Calculated properties

Compound & Space group & Theory & EPC constant λ at an n-type doping level of 0.05 electrons/atom (r2SCAN) & Allen-Dynes logarithmic average frequency ω$_{ln}$ for n-type doping of 0.05 carriers per atom, calculated with r2SCAN [meV] & T$_{c}$ (anisotropic, r2SCAN, 0.05 e⁻/atom doping) [K] & Superconducting critical temperature T$_{c}$ with 0.05 added electrons per atom in r2SCAN [K] \\
\hline
α-GaGeTe & - & DFT (r2SCAN) & 0.34 & 9.3 & 0.2 & 0.1 \\
spinel MgRh2O4 & Fd-3m & DFT (r2SCAN) & 0.434 & 40.0 & 2.7 & 2.7 \\
Bi2Sn2Te5 & P-3m1 & DFT (r2SCAN) & 0.869 & 5.8 & 3.8 & 3.7 \\
SbSiTe3 & R-3 & DFT (r2SCAN) & 1.59 & 6.1 & 10.1 & 9.9 \\
spinel CdIn$_{2}$O$_{4}$ & - & DFT (r2SCAN) & 0.117 & 39.7 & 0.0 & 0.0 \\
CaF2 & Pnma & DFT (r2SCAN) & 0.55 & 15.7 & 3.0 & 2.8 \\
Ca$_{9}$Sn$_{3}$O$_{2}$ & P$\bar{3}$m1 & DFT (r2SCAN) & 0.155 & 17.4 & 0.0 & 0.0 \\
Cd4BeSe5 & I-4 & DFT (r2SCAN) & 0.283 & 10.3 & 0.0 & 0.0 \\